DFT results

DD-r2SCAN gives Ag on Zn's site next to Cl on S's site in zinc-blende ZnS (F-43m) (in its lowest form at each charge) (remark: not checked against measurements) a relaxation volume (charge +1, Fermi level at the valence band top) of 13.6 Å³, a relaxation volume (charge +1, Fermi level at the conduction band bottom) of 23.5 Å³, a slope of the formation energy with tensile biaxial strain in the (001) plane (charge +1, Fermi level at the valence band top, minimum over orientations) of -91 meV/%, a slope of the formation energy with tensile biaxial strain in the (001) plane (charge +1, Fermi level at the valence band top, maximum over orientations) of -36 meV/%, a slope of the formation energy with tensile strain under uniaxial stress along [110] (charge +1, Fermi level at the valence band top, minimum over orientations) of -64 meV/% and a slope of the formation energy with tensile strain under uniaxial stress along [110] (charge +1, Fermi level at the valence band top, maximum over orientations) of -4 meV/%.

PBE0-D3(BJ)//ωB97X-D3(BJ) gives the gas-phase dissociation Zr(NHtBu)(OMe)3 → Zr(OMe)3 + NHtBu (remark: not checked against measurements) a bond dissociation energy at 0 K of 3.87 eV.

RPBE//rev-vdW-DF2 predicts that the splitting of Ni(CO)4* into Ni(CO)3* and CO* on the Ni2Al3(10-11) surface with aluminum as the outermost layer (remark: this method puts whole depositions too far uphill; a bond is so stretched that an adsorbate may be little more than its pieces) has a reaction energy (each species adsorbed separately) of -0.83 eV.

r2SCAN+rVV10 with HSE06 band edges gives interstitial Mo in zinc-blende CdTe (F-43m) (remark: a lower state may be missing; spin-orbit coupling matters here, and is left out; less sure for a partly filled d or f shell; a charge may not be stable; an unsure finite-size correction) a transition level above valence band (+3/+2) of 0.17 eV and a transition level below conduction band (+3/+2) of 1.40 eV.

DFT-HSE06 predicts that a Hf atom (bonded to 6 O at 2.10 to 2.20 Å; 2.1 Å from the defect's centre; 3.6 Å into the orthorhombic Hf0.5Zr0.5O2 from the interface) at an O vacancy (charge 0; 4.5 Å into the orthorhombic Hf0.5Zr0.5O2 from the interface) in a stack of orthorhombic Hf0.5Zr0.5O2(100) on amorphous SiO2 (remark: one small model of the interface; the alloy is an ordered stand-in) has an intrinsic-atomic-orbital (IAO) charge of Hf (ground state) of 1.34 e.

ωB97M-V/SMD//B3LYP-D4 gives the NH3-promoted aqueous-phase hydrolysis of the Si-N linkage in the Si(CH3)2(NH2)-NHSiH3 cluster representing SiCN (1 M etchant, 3 more waters treated explicitly, associative channel) (remark: this method missed its lab check; ωB97M-V's Si-N barriers are far below those from measured etch rates) a Gibbs energy barrier at 25 °C (largest rise from the reactants or any minimum reached first) of 88.0 kJ/mol, a log10 of the Eyring rate per bond in s⁻¹ (25 °C, 1 mol/L of etchant) of -2.6 and a log10 of the second-order Eyring rate constant per bond in L mol⁻¹ s⁻¹ (25 °C, dilute limit) of -2.6.

ωB97M-V//r2SCAN+rVV10 predicts that the reaction Mg(dmae)* + Hdmae(g) → Mg(dmae)2* + H* (on O) (dmae = 2-dimethylaminoethoxide) at a top Mg atom (originally bonded to 5 O) on clean MgO(100) (1.41 nm² slab cell) (remark: not checked against measurements; a state may be metastable; crowded by its periodic images) has a reaction energy of the ligand's uptake of -1.18 eV.

r2SCAN ΔSCF on HSE06 geometries gives a Ga atom (bonded to 1 O at 1.84 Å and 3 N at 1.94 Å; bonded to the added O; 1.1 Å into the Al0.25Ga0.75N from the interface at the Ga face (0001) of Al0.25Ga0.75N) at a Ga dangling bond (backed by three N) with added OH (charge 0; 0.3 Å into the amorphous Al2O3 from the interface at the Ga face (0001) of Al0.25Ga0.75N) in a stack of Al2O3-covered Al0.25Ga0.75N(0001) (remark: atoms' shifts narrowly missed their lab check; one small model of the interface; the glass has partly ordered) a core-level Ga 2p binding-energy shift (relative to the same atom without the defect) of 0.40 eV.